First-principles data

r2SCAN+rVV10 run on a 6-atom Cu cluster on monolayer MoTe2, lowest heaped or upright form finished: shortest Cu-Cu distance within the cluster = 2.34 Å, shortest distance to a surface Te atom = 2.58 Å, net Bader charge on the cluster = 0.17 e, net Hirshfeld spin moment on the cluster = 0.0 μB, adhesion energy against the free cluster frozen in this shape (positive if bound) = 3.69 eV